Calculated properties

* V2Co2Au in P4/mbm, (100) surface, thickness t = 13.6 Å: DFT-r2SCAN work function 4.2 eV
* fcc Ni, (111) surface, thickness t = 12.0 Å: DFT-PBEsol work function 5.2 eV [measured: work function = 5.3 eV ((111) face)]
* La6InSn2 in P-62m, (10-10) surface, thickness t = 15.0 Å: DFT-r2SCAN work function 2.7 eV
* Nb4AlGeC2 in P-6m2, (11-20) surface, 6.3 Å film: rev-vdW-DF2 work function 4.0 eV
* CaRu2As2 in I4/mmm, (100) surface, thickness t = 4.2 Å: WC work function 4.3 eV
* CrIr in P4/mmm, (101) surface, thickness t = 10.7 Å: DFT-PBEsol (remark: doubtful) work function 5.2 eV
* AgBrCl in Cm, freestanding sheet, 1L: DFT (LDA) (remark: doubtful) work function 6.4 eV
* Re3Ru in Imm2, (100) surface, thickness t = 5.5 Å: DFT-r2SCAN work function 4.7 eV